compound; space group; method; remark; bulk over shear modulus; longitudinal sound speed [km/s]; transverse sound speed [km/s]; mean sound speed [km/s]; Debye temperature [K]; minimum lattice thermal conductivity [W/(m K)]
Ca3Zn3Te2O12 garnet; -; DFT (r2SCAN); -; 1.94; 6.31; 3.49; 3.89; 500; 1.4
Au3Sn2Te2; C2/m; r²SCAN+rVV10; metallic, and in good metals electrons carry most of the heat; 3.26; 2.69; 1.25; 1.41; 143; 0.34